Simulation summary

With SG4, we obtain for the (0 1 0) surface of α-hafnium diantimonide (film thickness 3.7 Å) a N(E) within ~0.2 eV of E$_{F}$ of 0.896 states/eV per atom.
Calculations on RbCrSe2 [R3m] with r2SCAN yield a volume of 24.9 Å³/atom.
With HSE06, we obtain for monoclinic rubidium hexatitanate (Rb$_{2}$Ti$_{6}$O$_{13}$) [C2/m, No. 12] a calculated max. energy gap near E$_{F}$ of 4.409 eV and a calculated energy gap between occupied and unoccupied states of 4.409 eV.
With SCAN+rVV10, we obtain for tetragonal PdAg$_{2}$ [I4/mmm, No. 139] a calculated band gap of 0.00 eV.